First-principles data

Within PBEsol, the (11-20) CN3VW3 surface in P3m1 (thickness t = 4.3 Å) is found to have a density of states within about 0.2 eV of the Fermi level of 0.851 states/eV per atom.